Relaxed structures from a DFT study of Cd on Mg's site in MgZnSe2 (P-4m2)

They can include metastable forms and reference structures, such as a clean host or a free molecule. Learned potentials proposed many of the starting structures, and made any amorphous part.

A periodic cell (CdMg11Se24Zn12), relaxed in r2SCAN+rVV10 with forces of up to 0.11 eV/Å left:
48
Lattice="-4.0806 -8.1612 -5.8158 4.0806 -8.1612 5.8158 -8.1612 4.0806 5.8158" pbc="T T T"
Zn -6.131 -6.12 -2.884
Se -2.03 -12.253 -1.52
Se -6.116 -8.167 -1.518
Se -2.032 -8.164 -1.524
Se -6.109 -4.077 -1.512
Se -2.032 -4.074 -1.52
Mg -8.157 -8.164 0.003
Mg -4.071 -8.162 -0.001
Mg -8.142 -4.082 0.016
Mg -4.068 -4.084 0.007
Se -4.058 -10.204 1.515
Se 0 -10.204 1.516
Se -8.155 -6.127 1.531
Se -4.072 -6.126 1.529
Se 0 -6.124 1.519
Se -8.154 -2.04 1.534
Se -4.074 -2.047 1.534
Se 0.003 -14.217 1.586
Se 0.003 -2.105 1.585
Zn -6.102 -10.199 2.883
Zn -2.027 -10.21 2.908
Zn -10.183 -6.129 2.924
Zn -6.112 -6.129 2.908
Zn -2.031 -6.13 2.909
Zn -2.049 -2.054 2.931
Zn -10.185 -2.039 2.922
Zn -6.114 -2.047 2.914
Se -6.04 -12.248 4.235
Se 1.972 -8.164 4.234
Se -6.113 -8.173 4.284
Se -2.039 -8.17 4.288
Se -6.116 -4.089 4.291
Se -2.038 -4.099 4.303
Se -6.113 -0.004 4.29
Cd -8.156 -12.241 5.812
Mg -8.151 -8.158 5.81
Mg -4.076 -8.169 5.813
Mg -0.008 -8.174 5.821
Mg -8.155 -4.082 5.816
Mg -4.079 -4.089 5.821
Mg 0.009 -4.088 5.816
Mg -8.153 -0.007 5.812
Se -4.074 -6.131 7.341
Se 0.017 -6.131 7.334
Se -4.075 -2.045 7.339
Zn -6.121 -6.136 8.707
Zn -2.024 -6.14 8.705
Zn -6.12 -2.029 8.708

A periodic cell (CdMg11Se24Zn12, charge +2), relaxed in r2SCAN+rVV10 with forces of up to 0.12 eV/Å left:
48
Lattice="-4.0806 -8.1612 -5.8158 4.0806 -8.1612 5.8158 -8.1612 4.0806 5.8158" pbc="T T T"
Zn -6.439 -6.189 -2.955
Se -6.143 -8.16 -1.565
Se -6.033 -4.17 -1.638
Se -2.135 -12.011 -1.526
Se -2.027 -8.143 -1.5
Se -1.994 -4.139 -1.446
Mg -8.15 -8.155 0.006
Mg -4.119 -8.106 -0.017
Cd -11.764 -4.507 0.02
Mg -8.013 -4.108 -0.047
Mg -4.109 -4.147 0.011
Se -0.715 -14.475 0.923
Se -8.064 -2.014 1.429
Se -0.036 -10.303 1.534
Se -4.084 -10.142 1.5
Se -8.122 -6.097 1.506
Se -4.061 -2.074 1.48
Se 0.054 -6.23 1.636
Se -4.059 -6.131 1.557
Se -0.025 -2.242 1.679
Zn -2.102 -10.248 2.913
Zn -6.111 -10.086 2.861
Zn -6.098 -6.098 2.918
Zn -2.033 -6.132 2.941
Zn -10.133 -6.017 2.854
Zn -6.055 -2.042 2.888
Zn 2.074 -5.843 2.955
Zn -2.129 -2.07 2.965
Zn -9.607 -2.076 3.207
Se -5.886 -12.189 4.15
Se -1.961 -8.21 4.259
Se -6.084 -8.126 4.313
Se -6.15 -4.059 4.279
Se -2.114 -4.101 4.313
Se -6.128 -0.031 4.312
Se 2.244 -7.487 4.884
Mg -8.218 -8.117 5.64
Mg -3.998 -8.087 5.763
Mg -4.146 -4.015 5.83
Mg -0.086 -4.019 5.821
Mg -0.065 -8.13 5.925
Mg -8.121 -4.141 5.865
Mg -8.081 -0.129 5.916
Se -0.257 -6.067 7.324
Se -4.115 -6.074 7.36
Se -4.099 -2.002 7.388
Zn -6.133 -6.661 8.398
Zn -2.141 -6.162 8.807

A periodic cell (CdMg11Se24Zn12, charge +1, atomic moments summing to 0.7 μB), relaxed in r2SCAN+rVV10 with forces of up to 0.12 eV/Å left:
48
Lattice="-4.0806 -8.1612 -5.8158 4.0806 -8.1612 5.8158 -8.1612 4.0806 5.8158" pbc="T T T"
Zn -6.147 -6.124 -2.88
Se -2.039 -12.256 -1.524
Se -6.114 -8.167 -1.52
Se -2.032 -8.163 -1.52
Se -6.113 -4.077 -1.522
Se -2.04 -4.074 -1.52
Mg -8.154 -8.165 0.002
Mg -4.075 -8.163 0.004
Mg -8.139 -4.082 0.022
Mg -4.08 -4.089 0.011
Se -4.06 -10.204 1.514
Se -0.001 -10.21 1.527
Se -8.151 -6.131 1.537
Se -4.076 -6.128 1.529
Se -0.004 -6.12 1.529
Se -8.151 -2.038 1.537
Se -4.078 -2.05 1.531
Se 0.005 -14.226 1.603
Se 0 -2.104 1.605
Zn -6.098 -10.193 2.88
Zn -2.039 -10.207 2.908
Zn -10.166 -6.123 2.923
Zn -6.108 -6.126 2.913
Zn -2.044 -6.125 2.907
Zn -2.069 -2.05 2.938
Zn -10.166 -2.042 2.924
Zn -6.113 -2.049 2.917
Se -6.04 -12.246 4.238
Se 1.977 -8.167 4.233
Se -6.107 -8.173 4.285
Se -2.037 -8.166 4.279
Se -6.112 -4.088 4.291
Se -2.038 -4.097 4.295
Se -6.107 -0.002 4.289
Mg -8.145 -8.163 5.792
Mg -4.071 -8.166 5.815
Mg -0.015 -8.173 5.829
Mg -8.147 -4.085 5.806
Mg -4.079 -4.087 5.818
Mg -0.001 -4.085 5.821
Mg -8.148 -0.004 5.791
Se -4.071 -6.125 7.345
Se 0.014 -6.128 7.333
Se -4.071 -2.046 7.346
Zn -6.113 -6.145 8.694
Zn -2.027 -6.144 8.705
Zn -6.113 -2.026 8.693
Cd -4.069 -4.082 11.615

A periodic cell (CdMg23Se48Zn24), relaxed in r2SCAN+rVV10 with forces of up to 0.12 eV/Å left:
96
Lattice="0 8.1612 11.6317 8.1612 -12.2419 0 8.1612 12.2419 0" pbc="T T T"
Mg 4.077 -4.078 0.001
Mg 8.161 -4.074 0.001
Mg 12.244 -4.08 0.001
Mg 4.088 0.001 0.007
Mg 8.16 0.001 0.003
Mg 12.232 0 0.008
Mg 12.244 4.079 0.001
Se 8.162 -6.112 1.525
Se 4.074 -2.039 1.53
Se 8.161 -2.037 1.531
Se 12.246 -2.041 1.53
Se 4.073 2.041 1.528
Se 8.16 2.039 1.527
Se 12.246 2.041 1.529
Se 4.08 6.12 1.525
Se 8.161 6.113 1.522
Se 12.242 6.121 1.525
Se 8.16 -10.151 1.565
Se 8.161 10.155 1.565
Zn 6.121 -6.122 2.906
Zn 10.202 -6.121 2.907
Zn 6.118 -2.041 2.908
Zn 10.203 -2.042 2.909
Zn 2.044 2.048 2.924
Zn 6.118 2.038 2.904
Zn 10.202 2.038 2.904
Zn 14.273 2.047 2.925
Zn 6.122 6.119 2.904
Zn 10.201 6.119 2.904
Zn 6.113 10.197 2.925
Zn 10.207 10.194 2.926
Se 6.121 -4.081 4.289
Se 10.2 -4.081 4.29
Se 2.038 0.001 4.289
Se 6.121 0 4.288
Se 10.2 0 4.289
Se 14.282 0.003 4.292
Se 2.046 4.091 4.303
Se 6.126 4.077 4.284
Se 10.197 4.077 4.284
Se 14.273 4.089 4.302
Se 10.207 8.149 4.3
Se 6.115 8.152 4.297
Mg 8.16 -8.159 5.818
Mg 8.159 -4.081 5.816
Mg 4.078 0.008 5.811
Mg 8.16 0.002 5.816
Mg 12.241 0.007 5.814
Mg 4.09 4.077 5.815
Mg 8.161 4.083 5.816
Mg 12.23 4.079 5.816
Mg 4.076 8.157 5.818
Mg 8.161 8.158 5.819
Mg 12.245 8.159 5.82
Mg 8.161 12.241 5.818
Se 8.163 -6.119 7.345
Se 8.164 -2.04 7.34
Se 4.081 2.041 7.345
Se 8.161 2.042 7.344
Se 12.242 2.042 7.345
Se 4.09 6.113 7.336
Se 8.161 6.12 7.348
Se 12.232 6.114 7.337
Se 4.089 10.208 7.33
Se 8.162 10.2 7.344
Se 12.232 10.211 7.329
Se 8.162 14.283 7.343
Zn 6.114 -2.031 8.702
Zn 10.211 -2.032 8.707
Zn 6.121 2.039 8.726
Zn 10.202 2.039 8.726
Zn 2.049 6.115 8.711
Zn 6.121 6.12 8.728
Zn 10.201 6.12 8.727
Zn 14.276 6.117 8.709
Zn 6.121 10.2 8.723
Zn 10.202 10.199 8.724
Zn 6.122 14.283 8.725
Zn 10.202 14.283 8.726
Se 6.121 -0.006 10.102
Se 10.201 -0.004 10.104
Se 2.039 4.085 10.105
Se 6.12 4.08 10.108
Se 10.203 4.079 10.108
Se 14.282 4.086 10.102
Se 2.09 8.163 10.066
Se 6.126 8.162 10.107
Se 10.196 8.161 10.108
Se 14.231 8.166 10.065
Se 6.12 12.241 10.104
Se 10.204 12.24 10.105
Cd 8.161 -4.077 11.626
Mg 8.16 0.01 11.626
Mg 4.079 12.24 11.63
Mg 8.161 12.237 11.628
Mg 8.16 16.316 11.627

A periodic cell (CdMg11Se24Zn12, charge +1, net moment 1 μB), relaxed in HSE06 with forces of up to 0.18 eV/Å left:
48
Lattice="-4.0806 -8.1612 -5.8158 4.0806 -8.1612 5.8158 -8.1612 4.0806 5.8158" pbc="T T T"
Zn -6.152 -6.125 -2.879
Se -2.043 -12.263 -1.519
Se -6.115 -8.166 -1.514
Se -2.035 -8.162 -1.512
Se -6.111 -4.078 -1.513
Se -2.043 -4.068 -1.513
Mg -8.155 -8.165 0.004
Mg -4.08 -8.162 0.009
Mg -8.145 -4.081 0.017
Mg -4.084 -4.088 0.016
Se -4.068 -10.203 1.507
Se -0.004 -10.217 1.524
Se -8.148 -6.128 1.527
Se -4.079 -6.126 1.52
Se -0.004 -6.112 1.531
Se -8.149 -2.038 1.527
Se -4.078 -2.047 1.523
Se 0.007 -14.254 1.592
Se 0.003 -2.08 1.596
Zn -6.101 -10.196 2.891
Zn -2.051 -10.208 2.911
Zn -10.157 -6.12 2.918
Zn -6.108 -6.125 2.914
Zn -2.056 -6.128 2.912
Zn -10.157 -2.041 2.919
Zn -6.113 -2.047 2.916
Zn -2.076 -2.048 2.938
Se -6.065 -12.247 4.268
Se -6.105 -8.171 4.292
Se -2.039 -8.169 4.291
Se 2.002 -8.17 4.263
Se -6.11 -4.086 4.297
Se -2.038 -4.096 4.303
Se -6.102 0 4.293
Mg -8.14 -8.173 5.779
Mg -4.074 -8.166 5.815
Mg -0.015 -8.174 5.827
Mg -8.142 -4.085 5.799
Mg -4.081 -4.089 5.819
Mg -0.005 -4.086 5.828
Mg -8.141 0.003 5.776
Se -4.067 -6.125 7.337
Se 0.014 -6.133 7.327
Se -4.064 -2.048 7.336
Zn -6.106 -6.141 8.687
Zn -2.027 -6.136 8.709
Zn -6.1 -2.035 8.688
Cd -4.063 -4.081 11.594

A periodic cell (CdMg11Se24Zn12), relaxed in HSE06 with forces of up to 0.16 eV/Å left:
48
Lattice="-4.0806 -8.1612 -5.8158 4.0806 -8.1612 5.8158 -8.1612 4.0806 5.8158" pbc="T T T"
Zn -6.119 -6.12 -2.89
Se -2.029 -12.258 -1.518
Se -6.118 -8.165 -1.514
Se -2.03 -8.162 -1.521
Se -6.112 -4.077 -1.505
Se -2.028 -4.071 -1.513
Mg -8.158 -8.164 0.004
Mg -4.069 -8.16 -0.004
Mg -8.152 -4.081 0.013
Mg -4.066 -4.084 0.007
Se -4.065 -10.203 1.507
Se 0.001 -10.208 1.507
Se -8.157 -6.125 1.524
Se -4.074 -6.126 1.522
Se -0.003 -6.12 1.509
Se -8.158 -2.041 1.527
Se -4.073 -2.045 1.53
Se 0.01 -14.247 1.559
Se 0.009 -2.081 1.561
Zn -6.105 -10.202 2.892
Zn -2.03 -10.209 2.907
Zn -10.186 -6.129 2.924
Zn -6.113 -6.127 2.909
Zn -2.033 -6.129 2.911
Zn -2.04 -2.051 2.926
Zn -10.187 -2.036 2.923
Zn -6.116 -2.046 2.913
Se -6.071 -12.248 4.261
Se -6.116 -8.171 4.29
Se -2.042 -8.17 4.298
Se 2.006 -8.166 4.257
Se -6.115 -4.087 4.297
Se -2.04 -4.095 4.309
Se -6.113 -0.002 4.295
Mg -8.152 -8.168 5.81
Mg -4.081 -8.169 5.814
Mg 0.002 -8.174 5.817
Mg -8.155 -4.083 5.816
Mg -4.081 -4.091 5.824
Mg 0.011 -4.091 5.816
Mg -8.151 0.001 5.813
Cd -8.156 4.079 5.812
Se -4.074 -6.132 7.337
Se 0.018 -6.135 7.332
Se -4.074 -2.046 7.335
Zn -6.12 -6.132 8.71
Zn -2.027 -6.134 8.711
Zn -6.121 -2.038 8.708

A periodic cell (CdMg11Se24Zn12, charge +2), relaxed in HSE06 with forces of up to 0.25 eV/Å left:
48
Lattice="-4.0806 -8.1612 -5.8158 4.0806 -8.1612 5.8158 -8.1612 4.0806 5.8158" pbc="T T T"
Zn -6.429 -6.196 -2.959
Se -6.142 -8.16 -1.552
Se -6.03 -4.175 -1.633
Se -2.133 -12.029 -1.508
Se -2.027 -8.151 -1.491
Se -1.993 -4.134 -1.436
Mg -8.153 -8.155 0.007
Mg -4.117 -8.106 -0.016
Cd -11.774 -4.501 0.014
Mg -8.012 -4.105 -0.045
Mg -4.108 -4.146 0.015
Se -0.727 -14.487 0.889
Se -8.067 -2.01 1.425
Se -0.042 -10.305 1.522
Se -4.088 -10.141 1.497
Se -8.122 -6.096 1.495
Se -4.06 -2.074 1.477
Se 0.055 -6.235 1.629
Se -4.064 -6.131 1.552
Se -0.013 -2.222 1.652
Zn -2.104 -10.244 2.916
Zn -6.116 -10.095 2.869
Zn -6.103 -6.096 2.919
Zn -2.035 -6.129 2.938
Zn -10.128 -6.031 2.862
Zn -6.056 -2.038 2.89
Zn -2.118 -2.065 2.958
Zn -9.618 -2.077 3.207
Se -5.904 -12.199 4.178
Se -1.962 -8.205 4.272
Se -6.086 -8.126 4.318
Se -6.152 -4.055 4.285
Se -2.116 -4.098 4.318
Se -6.13 -0.027 4.32
Se 2.253 -7.463 4.913
Mg -8.216 -8.126 5.642
Mg -4.003 -8.085 5.764
Mg -4.149 -4.015 5.829
Mg -0.087 -4.017 5.821
Mg -0.057 -8.129 5.927
Mg -8.121 -4.143 5.862
Mg -8.079 -0.131 5.919
Se -4.111 -6.073 7.349
Se -0.24 -6.067 7.309
Se -4.097 -2.003 7.378
Zn -6.134 -6.657 8.397
Zn -2.132 -6.161 8.796
Zn -6.084 -1.767 8.768

A periodic cell (CdMg11Se24Zn12, charge +2), relaxed in DD-RSH-CAM with forces of up to 0.26 eV/Å left:
48
Lattice="-4.0806 -8.1612 -5.8158 4.0806 -8.1612 5.8158 -8.1612 4.0806 5.8158" pbc="T T T"
Zn -6.426 -6.195 -2.954
Se -6.023 -4.172 -1.619
Se -2.139 -12.036 -1.494
Se -6.142 -8.161 -1.535
Se -2.028 -8.154 -1.472
Se -1.993 -4.125 -1.42
Mg -8.153 -8.155 0.006
Mg -4.116 -8.106 -0.016
Cd -11.772 -4.503 0.014
Mg -8.002 -4.102 -0.046
Mg -4.104 -4.147 0.015
Se -0.724 -14.483 0.876
Se -8.074 -2.009 1.411
Se -0.046 -10.306 1.509
Se -4.088 -10.139 1.48
Se -8.123 -6.095 1.479
Se -4.065 -6.131 1.537
Se -4.058 -2.073 1.458
Se 0.051 -6.242 1.611
Se -0.013 -2.24 1.649
Zn -2.105 -10.243 2.915
Zn -6.113 -10.093 2.867
Zn -6.104 -6.096 2.92
Zn -2.036 -6.128 2.938
Zn -10.128 -6.035 2.868
Zn -6.056 -2.037 2.885
Zn -2.121 -2.067 2.962
Zn -9.63 -2.075 3.205
Se -5.884 -12.199 4.181
Se -1.96 -8.203 4.284
Se -6.087 -8.126 4.337
Se -6.154 -4.053 4.3
Se -2.119 -4.099 4.335
Se -6.132 -0.028 4.335
Se 2.249 -7.465 4.927
Mg -8.221 -8.122 5.64
Mg -3.999 -8.086 5.762
Mg -4.149 -4.015 5.829
Mg -0.091 -4.015 5.822
Mg -0.061 -8.128 5.928
Mg -8.123 -4.148 5.864
Mg -8.082 -0.138 5.921
Se -4.109 -6.073 7.331
Se -0.235 -6.065 7.293
Se -4.096 -2.004 7.361
Zn -6.134 -6.638 8.408
Zn -2.128 -6.161 8.79
Zn -6.086 -1.771 8.761

A periodic cell (CdMg11Se24Zn12, charge +1, net moment 1 μB), relaxed in DD-RSH-CAM with forces of up to 0.13 eV/Å left:
48
Lattice="-4.0806 -8.1612 -5.8158 4.0806 -8.1612 5.8158 -8.1612 4.0806 5.8158" pbc="T T T"
Zn -6.161 -6.123 -2.872
Se -2.046 -12.266 -1.501
Se -6.114 -8.166 -1.497
Se -2.037 -8.162 -1.494
Se -6.108 -4.076 -1.497
Se -2.047 -4.065 -1.496
Mg -8.154 -8.165 0.004
Mg -4.081 -8.161 0.011
Mg -8.138 -4.081 0.017
Mg -4.086 -4.088 0.018
Se -4.067 -10.203 1.49
Se -0.007 -10.217 1.51
Se -8.145 -6.128 1.509
Se -4.079 -6.126 1.504
Se -0.007 -6.112 1.516
Se -8.147 -2.038 1.509
Se -4.08 -2.046 1.507
Se 0.006 -14.239 1.591
Se 0.002 -2.095 1.595
Zn -6.099 -10.194 2.888
Zn -2.055 -10.207 2.914
Zn -10.147 -6.121 2.923
Zn -6.108 -6.125 2.913
Zn -2.06 -6.129 2.914
Zn -10.149 -2.04 2.924
Zn -6.114 -2.048 2.915
Zn -2.086 -2.049 2.945
Se -6.049 -12.248 4.275
Se -6.103 -8.171 4.306
Se -2.042 -8.169 4.305
Se 1.987 -8.171 4.272
Se -6.109 -4.086 4.312
Se -2.037 -4.098 4.319
Se -6.099 0 4.307
Mg -8.138 -8.168 5.773
Mg -4.073 -8.166 5.814
Mg -0.023 -8.174 5.827
Mg -8.141 -4.085 5.796
Mg -4.08 -4.089 5.819
Mg -0.007 -4.086 5.83
Mg -8.14 -0.002 5.769
Se -4.066 -6.126 7.318
Se 0.015 -6.134 7.309
Se -4.062 -2.047 7.317
Zn -6.104 -6.143 8.682
Zn -2.025 -6.138 8.705
Zn -6.099 -2.033 8.683
Cd -4.062 -4.08 11.588

A periodic cell (CdMg11Se24Zn12), relaxed in DD-RSH-CAM with forces of up to 0.10 eV/Å left:
48
Lattice="-4.0806 -8.1612 -5.8158 4.0806 -8.1612 5.8158 -8.1612 4.0806 5.8158" pbc="T T T"
Zn -6.122 -6.119 -2.888
Se -2.029 -12.259 -1.502
Se -6.118 -8.165 -1.498
Se -2.03 -8.162 -1.506
Se -6.109 -4.076 -1.49
Se -2.028 -4.071 -1.496
Mg -8.157 -8.164 0.004
Mg -4.069 -8.16 -0.004
Mg -8.147 -4.081 0.013
Mg -4.066 -4.084 0.008
Se -4.063 -10.203 1.49
Se 0 -10.206 1.492
Se -8.156 -6.125 1.509
Se -4.074 -6.126 1.507
Se -0.005 -6.122 1.494
Se -8.157 -2.041 1.512
Se -4.073 -2.045 1.515
Se 0.01 -14.234 1.552
Se 0.009 -2.094 1.554
Zn -6.103 -10.199 2.889
Zn -2.031 -10.209 2.907
Zn -10.183 -6.13 2.926
Zn -6.113 -6.127 2.909
Zn -2.034 -6.129 2.911
Zn -2.043 -2.053 2.929
Zn -10.185 -2.035 2.926
Zn -6.116 -2.046 2.913
Se -6.058 -12.248 4.268
Se -6.116 -8.171 4.305
Se -2.044 -8.17 4.312
Se 1.993 -8.167 4.264
Se -6.115 -4.087 4.312
Se -2.04 -4.096 4.326
Se -6.112 -0.002 4.31
Mg -8.152 -8.163 5.81
Mg -4.081 -8.169 5.814
Mg -0.003 -8.175 5.817
Mg -8.154 -4.083 5.815
Mg -4.081 -4.091 5.823
Mg 0.011 -4.091 5.816
Mg -8.151 -0.003 5.813
Cd -8.156 4.079 5.812
Se -4.075 -6.133 7.321
Se 0.019 -6.135 7.316
Se -4.073 -2.045 7.32
Zn -6.121 -6.135 8.707
Zn -2.026 -6.136 8.708
Zn -6.123 -2.036 8.706
